Q: What does r2SCAN+D3(BJ)-ATM+SOC give for LaHf₂Zn₃In₆ (space group C2/m)?
A: The density of states within about 0.4 eV of the Fermi energy is 0.323 states/eV per atom.

Task: estimate the MS0 result for SrMgAgAl₂ (space group Imm2) (with the lattice vectors of SrMgInAl₂).
Answer: density of states within about 0.2 eV of the Fermi energy 0.483 states/eV per atom